Compound  Case  Functional  Remark  TS bond length of the reacting Al–Cl pair [Å]  TS bond length of the reacting Al–Cu pair [Å]  TS bond length of the reacting Cl–Cu pair [Å]
bare Cu(111)  reaction AlCl3 → AlCl2* + Cl* at a full inhibitor layer of aniline (bound by aniline → C6H6N* + ½ H2; 5.4 per nm²), 1.48 nm² cell  r2SCAN+rVV10  an inhibitor lifts off the surface, over an unknown barrier; includes a rearrangement of the surface  2.75  4.23  3.04